First-principles data

Ir(111) surface with a 1/4 ML (2×2) oxygen overlayer in fcc hollow sites, surface Ir atom (bonded to 9 Ir, and to Nb of the adsorbate; 1.3 Å below the adsorbate-free surface's top heavy atom) beside reacted NbCl5 (split into Cl4Nb (on Ir and O) and Cl (on Ir)), coverage 0.98 per nm²
functional: PBEsol ΔSCF on r²SCAN+rVV10 geometries
remark: its lab check passed, but had no case like this; other products may be lower
Ir 4f7/2 binding energy (referenced to the Fermi level, calibrated to one measured line): 60.49 eV
ΔE_B(Ir 4f7/2) relative to the substrate line: -0.31 eV